Simulation summary

crystal, symmetry, system, method, result
4H-SnS2, P63mc, "+4.5% biaxial strain in the (0001) plane, other dimensions held", r2SCAN+D3(BJ), strain-induced change in total energy 43.91 meV atom⁻¹; average of the two in-plane principal stresses (tension taken as positive) 6.229 GPa
In₃Al₂Sb₂As₃, #160, -1% [1-100] uniaxial strain, r2SCAN meta-GGA, strain-induced change in total energy 0.661 meV atom⁻¹; applied uniaxial stress (σ > 0 for tension) -0.754 GPa